* GaN (gallium nitride), S–vacancy defect pair (S_N–V_Ga), charge -1, C1 but nearly Cs symmetry, local vibrational mode: the 3rd highest of 4, in a phonon gap: r²SCAN (remark: its lab check passed, but had no case like this) harmonic wavenumber 380 cm-1, harmonic wavenumber (³⁴S in place of ³²S at the defect's S) 373 cm-1